First-principles data

Crystal, Space group, System, Method, Remark, Result
δ-tungsten mononitride, -, dilute Y_W center, DFT-r2SCAN, with a chemical potential of 0.0 eV for the replaced atom, solution enthalpy referenced to the pure solute element -3.12 eV
Cu3Sn, "P6_3/mmc, no. 194", dilute Bi solute, DFT-r2SCAN, it replaces Sn; with a chemical potential of 0.0 eV for the replaced atom, solution enthalpy referenced to the pure solute element 0.86 eV
fluorite-type nickel disilicide, -, dilute Ge solute, DFT-r2SCAN, it replaces Si; with a chemical potential of -0.1 eV for the replaced atom, solution enthalpy referenced to the pure solute element 0.44 eV
NiPdSi2, "P2_1/m, no. 11", dilute Sr solute, DFT-r2SCAN, it replaces Si; with a chemical potential of -0.09 eV for the replaced atom, solution enthalpy referenced to the pure solute element 1.79 eV
UAu2, "P6/mmm, no. 191", dilute Mn solute, DFT-r2SCAN, it replaces Au; with a chemical potential of -0.72 eV for the replaced atom, solution enthalpy referenced to the pure solute element 0.21 eV
C54 TiGe2, Fddd, dilute Ta solute, DFT-r2SCAN, it replaces Ti; with a chemical potential of -1.33 eV for the replaced atom, solution enthalpy referenced to the pure solute element -0.80 eV
NbAs, I41md, dilute Al solute, DFT-r2SCAN, it replaces As; with a chemical potential of -1.25 eV for the replaced atom, solution enthalpy referenced to the pure solute element 1.33 eV
D024 ZrPd3, -, dilute Y solute, DFT-r2SCAN, it replaces Zr; with a chemical potential of -2.91 eV for the replaced atom, solution enthalpy referenced to the pure solute element -3.44 eV
epsilon-iron monosilicide, -, dilute Sb solute, DFT-r2SCAN, it replaces Si; with a chemical potential of -0.4 eV for the replaced atom, solution enthalpy referenced to the pure solute element 2.22 eV
LaScSb, "I4/mmm, no. 139", dilute Si solute, r²SCAN+rVV10, it replaces Sb; with a chemical potential of -3.01 eV for the replaced atom, solution enthalpy referenced to the pure solute element -1.95 eV
ThCr2Si2-type SrCo2Si2, -, dilute Ba solute, DFT-r2SCAN, it replaces Sr; with a chemical potential of -0.36 eV for the replaced atom, solution enthalpy referenced to the pure solute element 0.20 eV
AlB2-type MgB2, P6/mmm, dilute Al solute, DFT-r2SCAN, it replaces Mg; with a chemical potential of -0.22 eV for the replaced atom, solution enthalpy referenced to the pure solute element -0.08 eV
TiRu3O8, Immm, dilute Co solute, DFT-r2SCAN, it replaces Ti; with a chemical potential of -7.78 eV for the replaced atom, solution enthalpy referenced to the pure solute element -1.49 eV
LaNi2Al3, "Cmcm, no. 63", dilute Sn solute, DFT-r2SCAN, it replaces Al; with a chemical potential of -0.96 eV for the replaced atom, solution enthalpy referenced to the pure solute element -0.54 eV
indium bismuthide, "P4/nmm, no. 129", dilute Si solute, r²SCAN+rVV10, it replaces In; with a chemical potential of -0.05 eV for the replaced atom, solution enthalpy referenced to the pure solute element 1.00 eV
La10Si8O3, "P6/mmm, no. 191", dilute Y solute, DFT-r2SCAN, it replaces La; with a chemical potential of -0.99 eV for the replaced atom, solution enthalpy referenced to the pure solute element -1.64 eV
MgNi3B2, P6422, dilute C solute on B's site, DFT-r2SCAN, with a chemical potential of -0.82 eV for the replaced atom, solution enthalpy referenced to the pure solute element 0.86 eV
NaLuPd6O8, "Pm-3, no. 200", dilute Ag solute, DFT-r2SCAN, it replaces Lu; with a chemical potential of -8.29 eV for the replaced atom, solution enthalpy referenced to the pure solute element 0.28 eV
delta-tungsten carbide, -, dilute Sr_W center, DFT-r2SCAN, with a chemical potential of -0.35 eV for the replaced atom, solution enthalpy referenced to the pure solute element 8.44 eV
epsilon-AuSn2, -, dilute Si solute, DFT-r2SCAN, it replaces Sn; with a chemical potential of 0.0 eV for the replaced atom, solution enthalpy referenced to the pure solute element 0.61 eV
AlB2-type MnB₂, "P6/mmm, #191", dilute Y on the Mn site, DFT-r2SCAN, with a chemical potential of -0.86 eV for the replaced atom, solution enthalpy referenced to the pure solute element 0.51 eV
gamma-titanium aluminide, "P4/mmm, no. 123", dilute Ag solute, DFT-r2SCAN, it replaces Al; with a chemical potential of -0.74 eV for the replaced atom, solution enthalpy referenced to the pure solute element 0.15 eV
CsCl-type iron rhodium, -, dilute Cu solute, DFT-r2SCAN, it replaces Fe; with a chemical potential of -0.46 eV for the replaced atom, solution enthalpy referenced to the pure solute element -0.47 eV
Hf3Te2, I4/mmm, dilute Mn solute, r²SCAN+rVV10, it replaces Hf; with a chemical potential of -0.29 eV for the replaced atom, solution enthalpy referenced to the pure solute element 0.79 eV
YZnSn2, "P4/nmm, no. 129", dilute Nb solute, DFT-r2SCAN, it replaces Y; with a chemical potential of -1.97 eV for the replaced atom, solution enthalpy referenced to the pure solute element 0.27 eV
beta-Sn, I41/amd, dilute Co solute, DFT-r2SCAN, it replaces Sn, solution enthalpy referenced to the pure solute element 1.33 eV; volume change -16.9 Å³ per solute atom; impurity moment μ_imp 1.0 μ_B
dimolybdenum nitride, "I4_1/amd, no. 141", dilute Te solute, DFT-r2SCAN, it replaces Mo; with a chemical potential of 0.0 eV for the replaced atom, solution enthalpy referenced to the pure solute element 3.36 eV
YbAuIn, P-62m, dilute Mn solute, DFT-r2SCAN, it replaces Au; with a chemical potential of -1.16 eV for the replaced atom, solution enthalpy referenced to the pure solute element 0.13 eV
HfRh, Pm-3m, dilute Bi solute, DFT-r2SCAN, it replaces Hf; with a chemical potential of -0.45 eV for the replaced atom, solution enthalpy referenced to the pure solute element 0.80 eV
Mg2NiRh5B2, P4/mbm, dilute Si solute, DFT-r2SCAN, it replaces Ni; with a chemical potential of -0.33 eV for the replaced atom, solution enthalpy referenced to the pure solute element -3.39 eV
NbO, Pm-3m, dilute Ga solute, DFT-r2SCAN, it replaces Nb; with a chemical potential of -0.38 eV for the replaced atom, solution enthalpy referenced to the pure solute element 1.59 eV
ScV2Al20, "Fd-3m, no. 227", dilute S solute, DFT-r2SCAN, it replaces Al; with a chemical potential of 0.0 eV for the replaced atom, solution enthalpy referenced to the pure solute element -0.29 eV